First-principles data

At the GFN1-xTB (tight binding) level, TiSi7C8 (P3m1) shows a hole mass (harmonic mean over directions) of 1.313 m_e.

At the r2SCAN level, a sheet of Sb2STe2 (+2.4% biaxial strain in its plane) (remark: doubtful) shows a hole mass (harmonic mean over directions) of 0.852 m_e.

According to PBE, CsLiClBr (R3m) (under 1.5 GPa) (remark: doubtful) has a hole mass (harmonic mean over directions) of 1.305 m_e.

At the LDA level, ScAl3O6 (Cm) (on the lattice of GaAl3O6) shows a hole mass (harmonic mean over directions) of 0.811 m_e.

According to PBEsol, GaAl5Sb6 (Cm) has a hole mass (harmonic mean over directions) of 0.146 m_e.

According to PW91, ZnTlGaO4 (R3m) (remark: doubtful: the gap is so narrow that the bands may be inverted) has a hole mass (harmonic mean over directions) of 1.957 m_e.

At the AM05 level, In2AlN3 (P3m1) (biaxial ε_∥ = +1%, (0001) plane) shows a hole mass (harmonic mean over directions) of 0.224 m_e.

According to PBEsol, zinc-blende ZnO has a hole mass (harmonic mean over directions) of 0.329 m_e. Measurements on ZnO (wurtzite, P63mc) find a hole mass of 0.59 m_e.

According to PBEsol, Ca3F2Br4 (I4/mmm) has a hole mass (harmonic mean over directions) of 1.998 m_e.

According to LDA, Li2NbBiO6 (R3) (+2% strain applied along the [0001] axis) has a hole mass (harmonic mean over directions) of 1.871 m_e, an energy relative to the unstrained cell of 1.214 meV/atom and a uniaxial stress, positive in tension of 2.140 GPa.

At the PBE level, ScBN2 (Cm) (+1% biaxial strain in the (001) plane) shows a hole mass (harmonic mean over directions) of 0.882 m_e, an energy relative to the unstrained cell of 1.522 meV/atom and a mean in-plane stress, positive in tension of 2.647 GPa.

According to r2SCAN+D3(BJ), vacancy-ordered double perovskite cesium hexachlorostannate (Fm-3m) (+2.4% strain applied along the [001] axis) (remark: doubtful) has a hole mass (harmonic mean over directions) of 1.662 m_e.